orthorhombic CuGeO₃ by r2SCAN → maximum magnetic moment on an individual atom 0.69 Bohr magnetons, magnetic polarization J 0.00 T, magnetic energy difference ΔE = E_other − E_FM (lowest-energy other order) -26 meV per magnetic atom
CrZrV₂O₆ (space group R3) by r2SCAN → maximum magnetic moment on an individual atom 2.28 Bohr magnetons, magnetic polarization J 0.22 T, magnetic energy difference ΔE = E_other − E_FM (lowest-energy other order) -45.2 meV per magnetic atom
K₂Mn₂VO₄(AsO₄) (space group R3) by r2SCAN+U → maximum magnetic moment on an individual atom 4.21 Bohr magnetons, magnetic polarization J 0.00 T, magnetic energy difference ΔE = E_other − E_FM (lowest-energy other order) -50 meV per magnetic atom
Sr₈Mn₇O₂₂ (space group Cmce) by r2SCAN+U → maximum magnetic moment on an individual atom 2.54 Bohr magnetons, magnetic polarization J 0.00 T, magnetic energy difference ΔE = E_other − E_FM (lowest-energy other order) -62 meV per magnetic atom
CeVO3 (space group Pnma) by r2SCAN+U (remark: the magnetic order is undecided) → maximum magnetic moment on an individual atom 1.47 Bohr magnetons, magnetic polarization J 0.19 T, magnetic energy difference ΔE = E_other − E_FM (lowest-energy other order) -6 meV per magnetic atom
Sr4IrO6 (space group R-3c) by r2SCAN (remark: the magnetic order is undecided) → maximum magnetic moment on an individual atom 0.47 Bohr magnetons, magnetic polarization J 0.07 T, magnetic energy difference ΔE = E_other − E_FM (lowest-energy other order) 0.0 meV per magnetic atom
Ni₃Rh₈ (space group C2/m) by r2SCAN → maximum magnetic moment on an individual atom 0.96 Bohr magnetons, magnetic polarization J 0.00 T, unsigned degree of spin polarisation at E_F 0.00 %, magnetic energy difference ΔE = E_other − E_FM (lowest-energy other order) -4 meV per magnetic atom
Lu₄CON₂ (space group R-3m) by r2SCAN (remark: the magnetic order is undecided) → maximum magnetic moment on an individual atom 0.24 Bohr magnetons, magnetic polarization J 0.00 T, unsigned degree of spin polarisation at E_F 0.00 %, magnetic energy difference ΔE = E_other − E_FM (lowest-energy other order) -10 meV per magnetic atom
Ti2VO6 (space group Pmn21) by r2SCAN+U → maximum magnetic moment on an individual atom 0.75 Bohr magnetons, magnetic polarization J 0.00 T, magnetic energy difference ΔE = E_other − E_FM (lowest-energy other order) -1 meV per magnetic atom
BaRu₂O₄ (space group Pmmn) by r2SCAN (remark: the magnetic order is undecided) → maximum magnetic moment on an individual atom 0.66 Bohr magnetons, magnetic polarization J 0.00 T, magnetic energy difference ΔE = E_other − E_FM (lowest-energy other order) 0.0 meV per magnetic atom
TlBiNiMnO₆ (space group Pc) by r2SCAN → maximum magnetic moment on an individual atom 2.60 Bohr magnetons, magnetic polarization J 0.52 T, magnetic energy difference ΔE = E_other − E_FM (lowest-energy other order) 11 meV per magnetic atom
Tm₂CrSbO₇ (space group Imma) by r2SCAN+U (remark: 4f moments left out; the magnetic order is undecided) → maximum magnetic moment on an individual atom 2.47 Bohr magnetons, magnetic polarization J 0.27 T, magnetic energy difference ΔE = E_other − E_FM (lowest-energy other order) 0.0 meV per magnetic atom
TiW₃ (space group R-3m) by r2SCAN (remark: the magnetic order is undecided) → maximum magnetic moment on an individual atom 0.26 Bohr magnetons, magnetic polarization J 0.00 T, unsigned degree of spin polarisation at E_F 0.00 %, magnetic energy difference ΔE = E_other − E_FM (lowest-energy other order) -1 meV per magnetic atom
MoO(SO4) (space group P4/n) by r2SCAN+D4 → maximum magnetic moment on an individual atom 1.22 Bohr magnetons, magnetic polarization J 0.00 T, magnetic energy difference ΔE = E_other − E_FM (lowest-energy other order) -13 meV per magnetic atom
Rh₂MnGa (space group Fm-3m) by r2SCAN → maximum magnetic moment on an individual atom 3.86 Bohr magnetons, magnetic polarization J 0.00 T, unsigned degree of spin polarisation at E_F 0.00 %, magnetic energy difference ΔE = E_other − E_FM (lowest-energy other order) -31 meV per magnetic atom
CuPtO₂ (space group Pmmm) by r2SCAN+U (remark: the magnetic order is undecided) → maximum magnetic moment on an individual atom 0.44 Bohr magnetons, magnetic polarization J 0.00 T, unsigned degree of spin polarisation at E_F 0.00 %, magnetic energy difference ΔE = E_other − E_FM (lowest-energy other order) -2 meV per magnetic atom
Bi₂CdMnO₆ (space group R3) by r2SCAN+U (remark: the magnetic order is undecided) → maximum magnetic moment on an individual atom 2.67 Bohr magnetons, magnetic polarization J 0.26 T, magnetic energy difference ΔE = E_other − E_FM (lowest-energy other order) 0.0 meV per magnetic atom
CaCr₃O₄ (space group Pm-3n) by r2SCAN+U → maximum magnetic moment on an individual atom 2.83 Bohr magnetons, magnetic polarization J 0.00 T, magnetic energy difference ΔE = E_other − E_FM (lowest-energy other order) -345 meV per magnetic atom
GdLuO3 (space group C2) by r2SCAN (remark: the magnetic order is undecided) → maximum magnetic moment on an individual atom 6.85 Bohr magnetons, magnetic polarization J 0.00 T, magnetic energy difference ΔE = E_other − E_FM (lowest-energy other order) -2 meV per magnetic atom
CrWO₄ (space group Cmmm) by r2SCAN+U → maximum magnetic moment on an individual atom 2.47 Bohr magnetons, magnetic polarization J 0.73 T, magnetic energy difference ΔE = E_other − E_FM (lowest-energy other order) 12 meV per magnetic atom
Cs₂CrTe₂ (space group Ibam) by r2SCAN (remark: the magnetic order is undecided) → maximum magnetic moment on an individual atom 3.72 Bohr magnetons, magnetic polarization J 0.21 T, magnetic energy difference ΔE = E_other − E_FM (lowest-energy other order) 4 meV per magnetic atom
CuMgV₂O₇ (space group P2/c) by r2SCAN+U → maximum magnetic moment on an individual atom 0.71 Bohr magnetons, magnetic polarization J 0.00 T, magnetic energy difference ΔE = E_other − E_FM (lowest-energy other order) -4 meV per magnetic atom
KFePtO₄ (space group P-1) by r2SCAN+U → maximum magnetic moment on an individual atom 3.96 Bohr magnetons, magnetic polarization J 0.00 T, magnetic energy difference ΔE = E_other − E_FM (lowest-energy other order) -1 meV per magnetic atom
Cu₂PdO₃ (space group P4₂/mmc) by r2SCAN+U → maximum magnetic moment on an individual atom 0.60 Bohr magnetons, magnetic polarization J 0.00 T, unsigned degree of spin polarisation at E_F 0.00 %, magnetic energy difference ΔE = E_other − E_FM (lowest-energy other order) -15 meV per magnetic atom